First-principles data

Within HSE, an O vacancy near the o-HfO<sub>2</sub>(100)/a-Al<sub>2</sub>O<sub>3</sub> interface (4.6 Å into the orthorhombic HfO2 from interface 2, at a site bonded to 3 Hf) (remark: one site in one model; this method missed its lab check) is found to have an effective correlation energy U_eff at charge state +1 of 0.49 eV, an effective correlation energy U_eff at charge state 0 of 1.36 eV and an effective correlation energy U_eff at charge state -1 of -0.33 eV.
Within HISS, C interstitial defect in the vicinity of the nitrided SiO<sub>2</sub>/4H-SiC{0001} polar-face interface (0.6 Å into the amorphous SiO2 from interface 2, the C face, (000-1), of 4H-SiC against nitrided SiO2, bonded to 1 C + 1 O at charge +2, bonded to 1 C + 1 O + 1 Si at charge -2) (remark: one site in one model; includes a wider rearrangement of the stack; the same calculation in HSE06 missed its lab check) is found to have an effective correlation energy U_eff at charge state +1 of -0.91 eV.